compound & space group & case & functional & remark & result \\
\hline
PbCd3S4 & #8 & (010) slab, 10.5 Å thick layer & r2SCAN+SOC & doubtful: it includes the strain energy of another functional's geometry & surface energy 0.3 J/m2 \\
Hf8Si & #139 & (100) slab, 13.9 Å thick layer & PET-OMat-S (machine-learned potential) & - & surface energy 1.8 J/m2 \\
In2Ga4Te5Se & Cm & - & DFT (LDA) & doubtful: it includes the strain energy of another functional's geometry & energy of formation -0.3 eV/atom \\
BaNiGe & Pnma & (010) surface, 4.2 Å film & r2SCAN+rVV10 & - & surface energy 1.2 J/m2 \\
PtNiGa & C2/m & - & DFT-r2SCAN & - & shortest distance between two atoms 2.543 Å \\
Ba2Al3 & P-1 & - & DFT-r2SCAN & - & density of states within about 0.4 eV of the Fermi level 0.551 states/eV per atom \\
Zr2IrZn & #11 & (010) slab, 8.6 Å thick layer & SG4 & doubtful: it includes the strain energy of another functional's geometry & surface energy 2.0 J/m2 \\
Hf2TiSnS8 & #156 & neutral interstitial H atom (H_i), supercell of 36 atoms & r2SCAN+D3(BJ) & - & largest shift of a host atom 0.239 Å \\
Ba2Sr6Au & Fm-3m & (111) surface, 21.1 Å film & DFT-HSE06 & - & calculated band gap 0.0 eV \\
Nb2MoGa2 & #127 & (100) slab, 6.7 Å thick layer & HISS & doubtful: it includes the strain energy of another functional's geometry & surface energy 2.9 J/m2 \\
WMo2S3Te3 & #8 & - & r2SCAN+rVV10 & doubtful & mean electron mass 0.55 m_e \\
YCo4Sn6 & #121 & (001) slab, 4.6 Å thick layer & DFT (LDA) & doubtful: it includes the strain energy of another functional's geometry & surface energy 1.4 J/m2 \\